When an In atom (with a share of the trapped electrons; neighbours O at 2.06, 2.13, 2.25 and 2.27 Å; nearest metal Zn at 3.18 Å; 1.96 Å from the defect) at an O vacancy holding one H (charge -1; as H on metal; the missing O was bonded to 1 In, 1 Ga and 1 Zn; nearest metals In at 1.7 Å, In at 2.0 Å, In at 2.3 Å, Zn at 2.3 Å and Zn at 3.7 Å) in amorphous 5:1:6 indium-gallium-zinc oxide is calculated with HSE06 on r2SCAN geometries (remark: such values missed their lab check, which had only other elements; a learned potential made the glass; the structure isn't a minimum in HSE06; metals trap two of the electrons, and in HSE06 such forms are almost never as stable as charge +1), the quadrupole coupling C_Q of ¹¹⁵In is 259 MHz and the field-gradient asymmetry η is 0.56.
We ran RPBE on r2SCAN geometries on vacancy-mediated migration of Ni in Ta$_2$C (tantalum carbide) in P$\bar{3}$m1 (substitutional on the Ta site, paired with V_Ta) (remark: not checked against measurements) and found that its solute-vacancy binding energy (positive if they attract) is 0.86 eV.
We ran DFT (r2SCAN) on C migration by the vacancy mechanism in HfO2 in Pca21 (path: the lowest for long-range travel along one line, on O's site, paired with a vacancy of O, charge -2) (remark: a rival form or path lies close; not checked against measurements) and found that its migration volume (positive if pressure raises the barrier) is 2.6 Å³, its slope of the migration barrier with tensile biaxial strain in the (001) plane is -241 meV/% and its slope of the migration barrier with tensile strain under uniaxial stress along [100] is -59 meV/%.
When Ta-doped stepped Mo(321) (one dopant atom on the Mo site 2.3 Å below the surface) is calculated with RPBE on rescaled rev-vdW-DF2 geometries (remark: the same calculation in rev-vdW-DF2 missed its lab check on pure metals), the substitution energy (Ta taken from solid Ta, Mo returned to solid Mo) is -0.50 eV and the segregation energy (from the like site 4.0 Å deep, negative if this site is favored) is -0.01 eV.
When RuO4 adsorbed on a full inhibitor layer of hexanethiol (bound by HexSH → C6H13S* + ½ H2; 5.7 per nm²), less one molecule per cell, on bare ruthenium(0001) (lateral cell area: 1.57 nm²) is calculated with r2SCAN+rVV10, the shortest distance from the molecule's O to the surface's Ru is 1.96 Å, the height of the precursor's Ru above the undisturbed layer's top heavy atom is -6.9 Å and the net Bader charge of the adsorbed molecule is -1.76 e.
We ran DD-RSH-CAM on interstitial W in B4C in Cm and found that its distance from the W atom to its nearest neighbour, C (charge +2) is 1.92 Å, its distance from the W atom to its nearest neighbour, B (charge +1) is 1.98 Å, its distance from the W atom to its nearest neighbour, B (charge 0) is 1.97 Å, its distance from the W atom to its nearest neighbour, B (charge -1) is 1.99 Å, its distance from the W atom to its nearest neighbour, B (charge -2) is 2.00 Å and its distance from the W atom to its nearest neighbour, B (charge -3) is 1.98 Å.
When the reaction O-[C3H9Si]* + SiH2(NEt2)2 → O-SiH2(NEt2)* + [C3H9Si]NEt2 (SiH2(NEt2)2 = bis(diethylamino)silane) at a full inhibitor layer of (dimethylamino)trimethylsilane (bound by SiMe3(NMe2) + H* → SiC3H9* + C2H7N; 0.7 per nm²) on model SiOCH: methylated a-SiO$_2$, 2.8 Si-CH$_3$ nm⁻², 1.4 OH nm⁻² (lateral cell area: 1.45 nm²) is calculated with r2SCAN+rVV10 (remark: not checked against measurements; an unconfirmed saddle; one patch of a glass that a learned potential made; the slab may have a lower form), the transition-state energy (relative to the separated reactants) is 1.03 eV and the activation barrier (from the adsorbed state) is 1.80 eV.
When gaseous SnF4(C2H4) (name: (ethylene)tetrafluorotin) is calculated with ωB97M-V without VV10//ωB97X-D3(BJ), the dipole moment is 4.23 D.
We ran r2SCAN ΔSCF on r2SCAN+rVV10 geometries on an O atom (in C5MoO5; bonded to C; one of 3 alike) of reacted Mo(CO)6 (split into C5MoO5 (on W) and CO (on W)) on bare W(110) (coverage 0.88 per nm²) (remark: not checked against measurements; other products may be lower) and found that its core-level O 1s binding-energy shift (relative to O bonded to C in gaseous hexacarbonylmolybdenum, after adding the adsorbate-free surface's work function) is -2.58 eV, its initial-state part of the O 1s shift (relative to O bonded to C in gaseous hexacarbonylmolybdenum, after adding the adsorbate-free surface's work function) is -0.23 eV and its final-state (screening) part of the O 1s shift (relative to O bonded to C in gaseous hexacarbonylmolybdenum, after adding the adsorbate-free surface's work function) is -2.35 eV.
We ran hybrid DFT (HSE06) on K replacing In (K$_{\mathrm{In}}$) in InAl$_7$N$_8$ (indium aluminum nitride) in Cm (chemically ordered alloy) and found that its emission width at 300 K (electron capture at charge -1) is 0.61 eV.
When Br replacing Se (Br$_{\mathrm{Se}}$) in GeAsSe in Pnna is calculated with G0W0@r2SCAN + r2SCAN+rVV10 relaxation energies (remark: not converged with the cell's size; not checked against measurements), the transition level above valence band (+1/-1) is 1.66 eV.
When gaseous MoCl4(NEtMe) (name: tetrachloro(ethylmethylamido)molybdenum) is calculated with ωB97M-V without VV10//ωB97X-D3(BJ), the dipole moment is 6.32 D.
When a self-supporting film (orientation (100), thickness 1.79 nm) of Cu in Fm$\bar{3}$m (10 monolayers, 300 K, transport along [011]) is calculated with DFT (r2SCAN) (remark: not checked against measurements), the ballistic conductance per width is 27.0 G₀/nm, the ballistic conductance per cross-sectional area is 1.17 ×10¹⁵ S/m², the ratio to the bulk's ballistic conductance per area is 0.995 and the ratio to the bulk's conductivity (at the same constant relaxation time) is 0.941.
We ran CCSD(T)//ωB97X-D3(BJ) on gaseous TaCl3I (name: trichloroiodotantalum) (remark: not checked against measurements; probably a little low, as the bonds to iodine come out too short) and found that its vertical electron affinity is 1.68 eV and its anion vertical detachment energy is 2.25 eV.
When Zn replacing Al (Zn$_{\mathrm{Al}}$) in α-Al$_2$O$_3$ in R$\bar{3}$c (charge +1, spin 1, about C3 symmetry, nucleus: O with 4 Al at 1.86 to 1.99 Å, 3.81 Å from the atom with the most spin, mean of 3 alike) is calculated with hybrid DFT (HSE06), the isotropic ¹⁷O hyperfine coupling a is -1.63 MHz, the axial ¹⁷O hyperfine coupling b (A∥ = a + 2b) is -1.79 MHz, the quadrupole coupling eQVzz/h of ¹⁷O is 2.34 MHz, the field-gradient asymmetry η is 0.47, the net spin on the atom (in its Voronoi cell) is 0.020 electrons and the net s spin on the atom (in its PAW sphere) is 0.001 electrons.
We ran optB88-vdW//r2SCAN+rVV10 on the reaction O-H* + HfCpCl3 → O-Hf(C5H5)Cl2* + HCl (HfCpCl3 = trichloro(cyclopentadienyl)hafnium) on β-Si$_3$N$_4$(0001) slab carrying 6.0 OH and 6.0 NH surface groups per nm² (lateral cell area: 1.50 nm²) (remark: not checked against measurements; the gaseous product is hardly bound there; the slab has a lower form) and found that its reaction energy (from the separated reactants to the adsorbed products) is -0.23 eV.
We ran transition-state theory on rev-vdW-DF2//r2SCAN+rVV10 on 3-hexyne adsorbed on native cobalt oxide, modelled as wurtzite CoO(0001) with 5.7 bridging OH/nm² (supercell area 1.40 nm², p$_{gas}$ = 10 Pa) (remark: not checked against measurements; this method nearly closes the oxide's gap) and found that its log10 of the equilibrium fractional coverage by the intact molecule, ignoring reactions (250 °C) is -8.1.
We ran hybrid DFT (HSE06) on Cu replacing Ti (Cu$_{\mathrm{Ti}}$) in rutile (TiO$_2$) (charge +2, spin 5/2, about C1 symmetry, nucleus: Cu with 6 O at 1.95 to 1.97 Å, part of the defect and with the most spin) (remark: a lower, rearranged state exists) and found that its net spin on the atom (in its Voronoi cell) is 1.096 electrons, its net s spin on the atom (in its PAW sphere) is -0.012 electrons, its net p spin on the atom (in its PAW sphere) is -0.020 electrons and its net d spin on the atom (in its PAW sphere) is 1.133 electrons.
When an O atom (bonded to 3 Ga and 1 Zn; to 3 Ga without the defect; 2.80 Å from the defect) at interstitial H (charge -1; as H on metal; nearest metals Ga at 1.6 Å, Zn at 1.8 Å, Zn at 2.8 Å, Ga at 2.9 Å and Ga at 2.9 Å) in amorphous gallium zinc oxide with an atomic Ga:Zn ratio of 1:2 is calculated with LAK on r2SCAN geometries (remark: such values missed their lab check; a learned potential made the glass; usually not the lowest form at this charge), the quadrupole coupling C_Q of ¹⁷O is 2.58 MHz.
We ran ωB97M-V//ωB97X-D3(BJ) on gaseous RhClBr⁻ (anion of: bromochlororhodium) and found that its ground-state spin multiplicity is 3.
When Fe replacing Sn (Fe$_{\mathrm{Sn}}$) in cassiterite (SnO$_2$) (300 K, defect conc. 1E20/cm3, q = +1, 3 unpaired e⁻, relaxation-time approx., excl. free-carrier scattering) is calculated with r2SCAN + T-matrix and Boltzmann transport (remark: this method missed its lab check on dopants that give free carriers; the defect's scattering is probably a little low; leaves out scattering by the defect's spin or reorientation; the change in the bonds probably reaches beyond the atoms calculated), the phonon frequency (below which 50% of the heat is carried) is 2.6 THz and the phonon mean free path (below which 50% of the heat is carried) is 88 nm.
When an O atom (bonded to 2 In and 1 Ga at 1.84 to 2.18 Å) in amorphous indium gallium oxide with an atomic In:Ga ratio of 2:1 (defect-free, melt-quenched sample 2) is calculated with LAK on r2SCAN geometries (remark: such values missed their lab check; a learned potential made the glass), the quadrupole coupling C_Q of ¹⁷O is 5.35 MHz.
We ran ωB97M-V//ωB97X-D3(BJ) on gaseous BCl2(StBu) (name: (tert-butanethiolato)dichloroborane) and found that its B 2p share of the extra electron's orbital in the relaxed anion is 51 %, its Cl 3p share of the extra electron's orbital in the relaxed anion is 17 %, its C 2p share of the extra electron's orbital in the relaxed anion is 7 %, its B 2s share of the extra electron's orbital in the relaxed anion is 6 %, its share of the extra electron's orbital in the relaxed anion that lies outside the free atoms' occupied shells is 13 % and its root-mean-square radius of the extra electron's orbital in the relaxed anion is 2.0 Å.
When an unsupported (001) nanosheet comprising 2 cationic layers of orthorhombic Pca21-ZrO$_2$ (bulk polarization along c, pristine surfaces, named by the polarization of the unrelaxed slab) is calculated with one-shot HSE06 on r2SCAN+rVV10 orbitals and geometries (remark: not checked against measurements), the energy of the crystal that it was cut from relative to the bulk monoclinic (P21/c) phase is 62.4 meV per cation.
When the ligand transfer O* + SOCl2 → O-SOCl* + Cl*, which hands Cl to a top Mo atom (originally bonded to 6 O) on pristine α-MoO$_3$(010) (lateral cell area of 1.29 nm²) is calculated with r2SCAN+rVV10 (remark: the slab may be too thin), the length of the new Cl-Mo bond in the product is 2.65 Å and the length of the new S-O bond in the product is 1.72 Å.
When the germanium–lanthanum neutral-atom pair in isolation (unrestricted formalism, lowest electronic state obtained) is calculated with scalar-relativistic r2SCAN, the net number of unpaired spins (2.2 Å apart) is 1 and the net number of unpaired spins (2.4 Å apart) is 1.
When aqueous [MoO3(C2H3O2)(C2H4O2)]⁻ (distorted octahedral, singlet, ligand bound by 3 carboxyl O, protonated at carboxyl O; ligand, in any protonation state: acetate) is calculated with B3LYP-D4/C-PCM with no outer waters, the shortest bond length from Mo to the ligand's carboxyl O is 2.213 Å, the longest bond length from Mo to the ligand's carboxyl O is 2.441 Å, the shortest bond length from Mo to oxo is 1.723 Å and the longest bond length from Mo to oxo is 1.764 Å.
We ran transition-state theory on RPBE//r2SCAN+rVV10 on the reaction NH3(g) + H* → NH2* + H2(g) (exchange with a surface group; the two bonds swap partners) at a surface C atom on H-terminated 4H-SiC(000$\bar{1}$) (0.98 nm² slab cell) (remark: not checked against measurements) and found that its log10 of the rate of crossing the barrier in s⁻¹ (from the gas at 1 Torr, per free site, 1100 °C) is -8.9, its log10 of the rate of crossing the barrier in s⁻¹ (from the gas at 1 Torr, per free site, 1350 °C) is -6.2 and its log10 of the rate of crossing the barrier in s⁻¹ (from the gas at 1 Torr, per free site, 1600 °C) is -4.3.
When an N atom (bonded to 2 C and Al; one of 3 alike) of gaseous tris(dimethylamido)aluminium (Al(NMe2)3) (isolated molecule) is calculated with r2SCAN+rVV10, the bond length N-C is 1.45 Å and the bond length N-Al is 1.78 Å.
When HCN* dissociation to CN* + H* at the (211) surface of iridium is calculated with optB88-vdW//rev-vdW-DF2 (remark: the same calculation in rev-vdW-DF2 missed its lab check), the activation barrier from the adsorbed reactant is 0.68 eV and the energy of the transition state relative to the gas-phase reactant is -1.24 eV.
When Rh(Me-amd)(CO)2 adsorbed on Rh(111) precovered with 23.5 B per nm² (1.57 nm² cell, Me-amd: N,N'-dimethylacetamidinate) is calculated with rev-vdW-DF2 (remark: the surface itself rearranges; an adsorbed state may be short-lived; the layer has a lower arrangement that the search missed; the search may have missed a lower arrangement of the layer), the shortest bond from adsorbate Rh to surface B is 1.95 Å, the shortest bond from adsorbate N to surface B is 1.47 Å, the shortest bond from adsorbate C to surface B is 1.60 Å, the shortest bond from adsorbate C to surface Rh is 2.12 Å, the shortest bond from adsorbate O to surface B is 1.41 Å and the Rh-N bond length within the adsorbate is 2.19 Å.
When HBr on Si-terminated tetragonal MoSi$_2$(112) is calculated with rev-vdW-DF2 (remark: this method missed its lab check on binding energies), the harmonic free energy of adsorption at 10 Pa (200 °C) is 0.70 eV, the harmonic free energy of adsorption at 10 Pa (300 °C) is 0.90 eV and the harmonic free energy of adsorption at 10 Pa (400 °C) is 1.11 eV.